{"compound": "gaseous Mg(OH)(Me-amd)", "system": "name: (N,N'-dimethylacetamidinato)(hydroxo)magnesium", "method": "binary-encounter-Bethe (BEB) theory on Hartree-Fock orbitals with an ωB97M-V threshold", "remark": "not checked against measurements", "electron energy E_max at peak ionization cross section [eV]": 78}
{"compound": "zinc-blende InP", "space_group": "F4̄3m", "system": "indium-site niobium, lowest-energy configuration for each charge state", "method": "DFT-r2SCAN", "V_rel (q = +2, EF = VBM) [Å³]": 0.9, "relaxation volume of the defect with charge +2, electron chemical potential at the CBM [Å³]": 28.3, "formation energy shift per percent of tensile biaxial (001) strain, q = +2, at EF = EV [meV/%]": -4, "formation energy change per unit tensile strain under [110] uniaxial stress, q = +2, EF at the valence band maximum [meV/%]": -2}
{"compound": "clean MgO(100) surface", "system": "ordered monolayer of the sulfonic acid C6H6O3S (R-SO3H → RSO3* + H*, R = phenyl, H* on a surface anion), surface density 4.55 molecules per nm², 2 in each cell", "method": "optB88-vdW on rev-vdW-DF2 geometries", "remark": "not checked against measurements", "average reaction energy per adsorbate (uncoated surface and gas as reference, negative = favourable) [eV]": -2.41}
{"compound": "CuAu-type As₂GaIn", "system": "defect pair of interstitial hydrogen and a vacancy on the indium sublattice, In and Ga in alternate (001) planes (the real alloy is mostly random), charge -1, Cs symmetry, local vibrational mode: the 3rd highest of 3, a bend or wag of H across its bond to As", "method": "PBEsol at r2SCAN's lattice", "harmonic frequency calculated in the 64-atom host supercell with one k-point [cm⁻¹]": 501}
{"compound": "substitutional Zr on the W site in amorphous Ni₅₅W₄₅", "system": "mean value over the sites sampled", "method": "DFT-r2SCAN", "remark": "not checked against measurements; a learned potential made the glass; some hops end in hardly any well; only 1 site gave a value; sites were chosen for an easy hop of the host's atom", "migration energy for exchange with a neighbouring W vacancy [eV]": 0.38}
{"compound": "nitrided SiO₂ on Si₀.₇₅Ge₀.₂₅(110) pseudomorphically strained to Si", "system": "O atom (bonded to 2 Si at 1.61 to 1.64 Å with an angle of 159°; 3.1 Å from the defect's centre; 0.7 Å into the amorphous SiO2 from the interface) at a Si dangling bond (backed by two Si and one Ge) (charge 0; spin moment 1 μB; 0.7 Å into the Si0.75Ge0.25 from the interface) in a stack", "method": "HSE06 ΔSCF", "remark": "atoms' shifts narrowly missed their lab check; one small model of the interface; the mean of any spin-split line", "O 1s XPS peak shift toward higher binding energy from the average position inside the amorphous SiO₂ before the defect is introduced [eV]": -0.91}
{"compound": "Si₃H₈* dissociation to SiH₃SiHSiH₃* + H* on the (100) face of Ni-terminated δ-Ni₂Si, axes chosen so that b < a < c, carrying 5.7 Cl per nm²", "system": "periodic surface cell of 1.05 square nanometres", "method": "rev-vdW-DF2", "TS Si···H distance (bond cleavage) [Å]": 2.02, "magnitude of the imaginary frequency at the transition state in the rigid-slab approximation [cm⁻¹]": 298, "q_Bader(ads) at the TS [e]": 0.22, "ZPE difference between transition state and initial state [eV]": -0.08}
{"compound": "low-density a-InGaZnO₄ (ρ = 5.24 g/cm³)", "system": "O atom (bonded to 2 Ga and 1 Zn; 3.59 Å from the defect) at an O vacancy with one H 2.5 Å away (charge -1; as H on metal; the missing O was bonded to 1 In and 2 Zn; the metals nearest to the vacant site are Zn at 1.2 Å, In at 1.9 Å, Zn at 2.8 Å, Ga at 3.1 Å and Ga at 3.4 Å)", "method": "DFT-r2SCAN", "remark": "such values missed their lab check; a learned potential made the glass; metals trap two of the electrons, and in HSE06 such forms are almost never as stable as charge +1", "C_Q(¹⁷O) [MHz]": 5.32, "asymmetry parameter of the nuclear quadrupole interaction": 0.13}
{"compound": "neutral Si–Ge bond hydrolysis in Si(GeH₃)(OH)₂–GeH₃ (SiGe cluster model) in water", "system": "associative pathway in pure water, 3 extra explicit H2O", "method": "r2SCAN-D4/SMD//B3LYP-D4", "remark": "this method missed its lab check; ωB97M-V's barriers for Ge and SiGe are far above those from measured etch rates", "log10 k (Eyring, per bond, k in s⁻¹, 25 °C, pure water)": 2.1}
{"compound": "amorphous In-Zn-O with In:Zn = 2:1", "system": "In atom (bonded to 6 O; 3.00 Å from the defect) at an O vacancy holding two H (charge 0; as two H on metals; the missing O was bonded to 4 In; nearest metals In at 1.9 Å, In at 2.1 Å, In at 2.4 Å, In at 2.6 Å and In at 3.4 Å)", "method": "LAK on r2SCAN geometries", "remark": "such values missed their lab check, which had only other elements; a learned potential made the glass", "nuclear quadrupole interaction constant C_Q(¹¹⁵In) [MHz]": 148}
{"compound": "intermediate formed when Mo(CH₂CHCH₂)₄ undergoes gas-phase ligand exchange with AlCl₃ to yield Mo(CH₂CHCH₂)₃Cl and Al(CH₂CHCH₂)Cl₂", "system": "singlet, with both the reactant and the product bonds", "method": "ωB97M-V//ωB97X-D3(BJ)", "remark": "not checked against measurements", "ΔH(298 K) relative to separated reactants [kJ mol⁻¹]": -38.3}
{"compound": "aqueous-phase oxidation of SiF-Si at its Si-Si bond (corner site, H-passivated Si10 cluster, (111) model) by ClO⁻", "system": "3 additional explicit water molecules, 1 M etchant, stepwise oxidation", "method": "PBE0-D3(BJ)/SMD//B3LYP-D4", "remark": "this method missed its lab check; the change with temperature is unreliable; the vibrations don't confirm a saddle; only the oxidant's O transfer was searched, and its Cl transfer may be much faster", "per-bond log10 TST rate (rate in s⁻¹) for 1 M etchant at T = 80 °C": 4.5}